crystal & space group & system & functional & remark & result \\
\hline
reaction Ir(acac)* → Ir* + acac* on Si-terminated IrSi(011) (axes b < a < c) & - & acac: acetylacetonate & RPBE//rev-vdW-DF2 & this method puts whole depositions too far uphill & energy of reaction with all species adsorbed separately 0.48 eV \\
wurtzite Al$_{0.67}$Sc$_{0.33}$N containing 8.33 at.% boron relative to total cations & - & (0001) film, +2% biaxial strain, one Al$_{28}$Sc$_{16}$B$_{4}$N$_{48}$ SQS & r²SCAN+rVV10 & - & density ρ 3.336 g/cm3; effective polar phonon frequency perpendicular to the c axis 587 cm^-1; effective polar optical phonon frequency parallel to the c axis 413 cm^-1 \\
zinc blende InP & - & phosphorus antisite on the indium site, charge 0, atom: P with 3 In at 2.52 Å, 2.3 Å from the defect & r²SCAN & - & net Bader charge on P in the ground state -0.74 e; change in P Bader charge relative to the perfect crystal 0.08 e \\
TaAl$_{3}$ & I4/mmm & D022 structure, in tension along [001], other stresses relaxed & r²SCAN & past the first instability in r2SCAN & minimum phonon frequency over q-points commensurate with a small supercell at a tensile strain of 17.5% (excluding acoustic modes at Γ, imaginary given as negative) -1.37 THz; minimum phonon frequency over q-points commensurate with a small supercell at a tensile strain of 20% (excluding acoustic modes at Γ, imaginary given as negative) -2.06 THz \\
β-Si$_{3}$N$_{4}$ & - & substitutional germanium impurity at the silicon site, M$_{tot}$ = 0 μ_B at q = 0, M$_{tot}$ = 1 μ_B at q = -1 & HSE06 + one-dimensional multiphonon theory & one charge is never the lowest (negative U); from an extrapolated curve; such values missed their lab check badly, and real capture can be far faster & direct multiphonon electron capture cross-section at 300 K, charge state 0 2.3e-18 cm²; direct multiphonon electron capture cross-section at 150 K, charge state 0 7.3e-21 cm²; direct multiphonon electron capture cross-section at 450 K, charge state 0 3.1e-17 cm²; electron capture coefficient C$_{n}$ at 300 K by direct multiphonon capture, initial charge state 0 3.2e-11 cm³/s; E$_{σ}$ for electron capture near 300 K, initial charge state q = 0 0.19 eV \\
gas-phase reaction [GaH2(vinyl)]2 → 2 GaH2(vinyl) & - & - & PBE0-D3(BJ) & not checked against measurements & dissociation enthalpy ΔH at 298 K 95.6 kJ/mol; ΔrS(298 K, 1 bar) 179 J/(mol K) \\
dissociation of adsorbed SiI$_{2}$CH$_{3}$ into adsorbed CH$_{3}$ and SiI$_{2}$ on the Si-terminated (112) surface of tetragonal WSi$_{2}$ & - & - & RPBE//rev-vdW-DF2 & only an estimate, as no saddle converged & intrinsic activation energy of the surface step, from the adsorbed reactant 1.27 eV \\
bare Mo(110) & - & reaction TiCl4 → TiCl2* + Cl* + Cl* (in which further bonds part too), 1.12 nm² cell, gas at 10 Pa & transition-state theory on optB88-vdW//r²SCAN+rVV10 & r2SCAN+rVV10 missed its lab check on sticking probabilities; a higher saddle may lie on the way; an unconfirmed saddle; other bonds change too; the adsorbed molecule has a nearly broken bond; the product can fall back, so it assumes a further step that takes 1 s; the saddle may be that of another motion; with estimated vibrations & log10(net TOF / s⁻¹) at 150 °C, without competing reactions 0.6; log10(net TOF / s⁻¹) at 250 °C, without competing reactions 0.4; log10(net TOF / s⁻¹) at 350 °C, without competing reactions 0.2; log10(net TOF / s⁻¹) at 450 °C, without competing reactions 0.1 \\
am-InGaZnO$_{4}$ & - & O atom (neighbours In at 2.13 Å (which has 5 O), Ga at 2.17 Å (5 O), In at 2.21 Å (5 O), In at 2.25 Å (6 O); 2.35 Å from the defect) at an O vacancy (charge +2; the missing O was bonded to 3 In and 1 Zn; nearest metals In at 2.2 Å, In at 2.4 Å, Zn at 2.5 Å, In at 2.5 Å and Zn at 3.1 Å) & r²SCAN ΔSCF & not checked against measurements; a learned potential made the glass; without the cell's charged background, about 0.2 eV higher per unit of positive charge & core-electron binding energy shift ΔCEBE of O 1s from the O mean in the defect-free film 0.32 eV \\
hydroxylated m-HfO$_{2}$(-111) with terminal and bridging OH coverages of 2.3 and 2.3 nm⁻² & - & O atom (in C8H11O2Si; bonded to C and Si, and to Hf of the surface; one of 2 alike) of the adsorbed product of the step O-H* + SiPh(OMe)3 → O-SiPh(OMe)2* + MeOH, at a coverage of 0.76/nm² & HSE06 ΔSCF on r²SCAN+rVV10 geometries & its lab check passed, but had no case like this; the product may have lower forms & O 1s core-level binding energy (CLBE, from the surface's pre-adsorption vacuum level, aligned to one measured peak) 537.09 eV; O 1s BE shift from the substrate signal 1.89 eV \\
amorphous In-Zn oxide (In:Zn = 1:2) & - & Zn atom (bonded to 4 O; to 5 O without the defect; 2.43 Å from the defect) at an O vacancy (charge +2; the missing O was bonded to 3 In and 2 Zn; nearest metals Zn at 2.2 Å, In at 2.4 Å, In at 2.4 Å, Zn at 2.4 Å and In at 2.6 Å) & HSE06 on r²SCAN geometries & such values missed their lab check; a learned potential made the glass & nuclear quadrupole coupling constant C_Q of ⁶⁷Zn 20.5 MHz \\
stepped 4H-SiC(000-1) surface with bilayer steps, H-terminated except at the reaction site & - & reaction GeH4(g) → GeH3* + H* (dissociative adsorption) at two neighbouring atoms of a step's edge (bare Si and bare Si), 2.62 nm² supercell & transition-state theory on HSE06-D3(BJ)//r²SCAN+rVV10 & r2SCAN+rVV10 missed its lab check on barriers; a barrierless path may exist; a spin crossing wasn't calculated; a structure isn't fully relaxed; its electronic state is in doubt & lg(r/s⁻¹) per free surface site, gas → TS, 1 Torr, 1100 °C 4.4; lg(r/s⁻¹) per free surface site, gas → TS, 1 Torr, 1350 °C 4.3; lg(r/s⁻¹) per free surface site, gas → TS, 1 Torr, 1600 °C 4.3 \\
the reaction C2H6* → C2H5* + H* on Al/Rh-terminated RhAl(110) & - & - & rev-vdW-DF2 & this method missed its lab check & intrinsic activation energy of the surface step, from the adsorbed reactant 0.79 eV; E$_{TS}$ − E(gas-phase reactant) 0.55 eV \\
gas-phase ion-pair formation e⁻ + HfCp(OMe)3 → Hf(OMe)3⁺ + Cp⁻ + e⁻ & - & - & PBE0-D3(BJ)//ωB97X-D3(BJ) & not checked against measurements & thermodynamic threshold (T = 0 K) 8.29 eV \\
SiO$_{2}$ in non-crystalline form & - & reaction Si-O + HF → Si-F + H-O of one molecule with one Si-O bond, attack at the Si of one SiO4 unit, 1.62 Å bond taken as typical, leaving O shared by 2 Si with a bridging angle of 128° & PBE0-D3(BJ) on r²SCAN+rVV10 geometries & barely checked against measurements; a learned potential made the glass; probably about 0.2 eV too low, to judge by coupled cluster on molecules & energy of the activated complex relative to the free gas and the bare glass 1.05 eV; barrier to reaction from the molecule's energetically most favourable state beside the bond 1.29 eV \\
dissociation of adsorbed SiHCl$_{3}$ into adsorbed SiHCl$_{2}$ and Cl on Rh(111) & - & - & r²SCAN+rVV10//rev-vdW-DF2 & not checked against measurements; the slab's lower magnetic state isn't used & energy of reaction with all species adsorbed separately -1.96 eV \\
a-In–Ga–Zn–O with cation ratio In:Ga:Zn = 1:4:1 & - & O atom (bonded to 3 Ga; 3.01 Å from the defect) at interstitial H (charge +1; as a hydroxyl; nearest metals Ga at 2.5 Å, Zn at 2.5 Å, In at 3.0 Å, Ga at 3.4 Å and In at 3.4 Å) & LAK on r²SCAN geometries & such values missed their lab check; a learned potential made the glass; the sign means little, as η is near 1 & ¹⁷O NMR quadrupolar coupling parameter C_Q 2.41 MHz \\
*CH$_{3}$CHC → *CH$_{2}$CHC + *H on the Al/Sc-terminated Al$_{3}$Sc(111) facet & - & - & rev-vdW-DF2 & not checked against measurements & energy of reaction with all species adsorbed separately 0.24 eV \\
clean NiAl(110) & - & surface Al atom (bonded to 6 Ni and 4 Al, and to C of the adsorbate; 0.1 Å above the adsorbate-free surface's top heavy atom; one of 2 alike) beside intact adsorbed thiophene, at a coverage of 1.08/nm² & r²SCAN+rVV10 & - & length of the shortest aluminum–nickel bond 2.44 Å; max. Al-Ni bond distance 2.72 Å; minimum Al–Al bond length 2.92 Å; d$_{max}$(Al–Al) 2.96 Å; aluminum–carbon bond distance to the adsorbate 2.05 Å \\
one boron atom incorporated on the silicon sublattice of NiSi at 4.9 Å below the Ni/Si-terminated (111) face & - & lattice parameters b < a < c & RPBE on rescaled rev-vdW-DF2 geometries & the same calculation in rev-vdW-DF2 missed its lab check on pure metals & substitutional impurity formation energy (μ_B set by gaseous BH$_{3}$ minus 3/2 H$_{2}$, μ_Si by bulk solid Si) 0.51 eV \\
aqueous-phase [Sc(HO$_{2}$)$_{3}$(H$_{2}$O)$_{3}$] & - & distorted dodecahedral, singlet, ligand bound by 3 O and 2 OH, protonated at O and coordinated O ×2; ligand, in any protonation state: peroxide & ωB97M-V/SMD//B3LYP-D4 with no outer waters & - & lowest Wiberg bond order from Sc to the ligand's O 0.50; highest Wiberg bond order from Sc to the ligand's O 0.52; Wiberg bond order from Sc to the ligand's OH 0.24; minimum Sc–water Wiberg bond order 0.26; max. WBI(Sc–OH2) 0.28 \\
4-atom rhodium cluster supported on monolayer PtSe$_{2}$ in the 1T phase & - & lowest-energy structure lying parallel to the surface & r²SCAN+rVV10 & the flat form isn't level & shortest intracluster Rh–Rh distance 2.64 Å; shortest bond length to surface Se 2.25 Å; net atomic charge summed over the cluster, Bader method 0.19 e; sum of the Hirshfeld spin moments of the cluster atoms 1.7 μB; cluster adhesion energy referenced to the unrelaxed gas-phase cluster in its supported shape (positive means bound) 8.05 eV \\
Si(001)-(2×1)-F surface & - & reaction H2(g) + F* → H* + HF(g) (exchange with a surface group; the two bonds swap partners) at a surface Si atom, 2.36 nm² supercell & rev-vdW-DF2//r²SCAN+rVV10 & not checked against measurements & E$_{ads}$ before reaction (negative = bound) -0.06 eV; reaction energy after desorption of the gaseous product, relative to the separated reactants 0.89 eV; E(adsorbed products) − E(separated reactants), before desorption 0.57 eV; energy of desorption of the gaseous product 0.32 eV \\
a-In–Ga–Zn–O with cation ratio In:Ga:Zn = 5:1:3 & - & O atom (bonded to 2 In and 1 Ga at 1.87 to 2.23 Å), quenched structure 1, no defects & LAK on r²SCAN geometries & such values missed their lab check; a learned potential made the glass & ¹⁷O NMR quadrupolar coupling parameter C_Q 3.48 MHz \\